DFT results

Compound, Symmetry, System, Theory, Formation energy from the elements [eV per atom]
Ag2AlInO4, "C2/c, no. 15", -, r2SCAN, -1.68
MgWB4, P6/mmm, -, r2SCAN, -0.26
CsK2LiGe4, Pnma, -, HSEsol, -0.26
BaNaO6TaV, "P4/nmm, no. 129", -, r2SCAN, -2.90
NbO4Rh, "P21212, no. 18", -, r2SCAN, -2.05
B4BiN4, "R-3m, no. 166", -, vdW-DF3-opt2, -1.14
CoN4VW, "Pmma, no. 51", -, r2SCAN, -0.19
AlCu5O4, "C2, no. 5", -, r2SCAN, -1.04
O2PtRa2, "I4/mmm, no. 139", -, r2SCAN, -2.00
B2InZr2, "P-6m2, no. 187", -, r2SCAN, -0.81
Sn2SbO6, P-1, no spin, r2SCAN+rVV10, -1.80
CoNb4SiTe4, Ibam, -, r2SCAN+rVV10, -0.57
Fe4Se5V, "P21/m, no. 11", -, r2SCAN+rVV10, -0.49
PtAu2O5, P21/c, -, r2SCAN+rVV10, -0.32
HfScSi, "I4/mmm, no. 139", -, r2SCAN, -0.60
NbV2O6, P21, -, r2SCAN+U, -2.70